According to PET-OMAD-S (machine-learned potential), Tl4As3Bi [P-43m] has a bulk modulus B$_0$ of 40 GPa.
According to DFT (PBEsol), Zn$_3$S$_2$Te [P3m1, trigonal] has a bulk modulus B$_0$ of 66 GPa.